Calculated properties

Within DD-PBE0, oxygen vacancy (V_O) in amorphous indium gallium zinc oxide with In:Ga:Zn = 2:1:2 (remark: a learned potential made the glass; not checked against measurements; in r2SCAN it would probably ionise first at most sites; a larger cell would probably lower r2SCAN's barrier at most sites) is found to have a standard deviation among sites of the lowest single-hop migration barrier of the vacancy, charge state 0 of 0.52 eV.